AlAs (aluminium arsenide) (space group F-43m) (sheared along [-1-12] on (111), cell otherwise free to relax) was studied in r²SCAN (remark: past the first instability in r2SCAN), where its distance between the Al-As neighbours that the load stretches most (at 31.5% shear strain) equals 2.607 Å and its distance between the Al-As neighbours that the load stretches most (at 35% shear strain) equals 2.654 Å.